Simulation summary

At the MS-B86bl level, rhombohedral H6OsTh (space group R-3m) ((10-10) in-plane biaxial strain of +1%) shows an energy relative to the unstrained cell of 0.943 meV/atom and a mean in-plane stress, positive in tension of 2.009 GPa.